ThZr4 (space group I4/m) | DFT (r2SCAN) | net magnetization: 0.00 Bohr magnetons per atom
GeSi3 (space group P-4m2) | DFT (r2SCAN) | net magnetization: 0.00 Bohr magnetons per atom